- Nb3CuRh2 (C2/m): HSE06 computed band gap 0.00 eV
- AgGaSeTe (I2_12_12_1): WC computed band gap 0.24 eV
- Cd2ZnSeTe2 (Cm): GLLB-SC computed band gap 1.32 eV
- In3AlP3Sb (Cm): HISS computed band gap 1.18 eV
- Sc3Zr2TiCo6 (Cmmm): PBEsol+DMFT computed band gap 0.00 eV
- HfV2WO10 (P4): HSE06 computed band gap 2.52 eV
- NbTi (Cmmm): r²SCAN computed band gap 0.00 eV
- ordered Mg0.5Hg0.5Se (P-4m2), +3.6% biaxial strain in the (001) plane: HSE06 computed band gap 1.45 eV
- La6BiAsO12 (R-3): HSE06 computed band gap 3.35 eV
- Rb2HfBr4I2 (C2/m): PBEsol computed band gap 2.73 eV
- LiCdPTe4 (I-4): HSE06 computed band gap 1.45 eV
- ordered Mg0.5Zn0.5Rh (Fm-3m): PBEsol+DMFT computed band gap 0.00 eV
- Fe2InB2 (Cmmm), on the lattice of Fe2AlB2: PBEsol+DMFT computed band gap 0.00 eV
- AgGeSb (F-43m): HSE06 computed band gap 0.00 eV
- ZrTiGe (P4/nmm): HISS computed band gap 0.00 eV
- strontium oxyorthosilicate (P-43m), on the lattice of Ba3SiO5: GW (G0W0@HSE06) computed band gap 4.93 eV
- CdIn4Sb4S (R3m): HISS computed band gap 0.63 eV
- SnCd4Se5 (I-4): r²SCAN+SOC computed band gap 1.53 eV
- KLuO2 (P63/mmc), +2.25% shear strain between [1-100] and [11-20]: HSE06 computed band gap 5.30 eV
- InAl2BP4 (R3m): LAK computed band gap 0.80 eV
- Rb2Li2PbO4 (C2/m): DD-RSH-CAM computed band gap 4.33 eV
- Y2Ag2Te (Amm2): LDA computed band gap 0.00 eV
- La3YSc4Sb4 (I4mm), +1.8% shear strain between [001] and [100]: HSE06 computed band gap 0.00 eV
- tungsten digermanide (I4/mmm): r²SCAN+SOC computed band gap 0.00 eV
- Si2Al3 (R-3m): LDA computed band gap 0.00 eV
- SiPdGe (P-62m): HISS computed band gap 0.00 eV
- ZrSe (P4/nmm): HSE12 computed band gap 0.00 eV
- Ag2Ga2S3Te (C2), -0.75% biaxial strain in the (010) plane: revPBE0 computed band gap 2.62 eV
- ScAu2Sn (I4/mmm): HSE06 computed band gap 0.00 eV
- HfAu5Al (P4/mmm), on the lattice of HfPt5Al: M11-L computed band gap 0.00 eV
- dolomite-type BaB2SnO6: r²SCANh computed band gap 5.59 eV
- HfCu3S4 (P-43m), on the lattice of HfAg3S4: HSE06 computed band gap 0.00 eV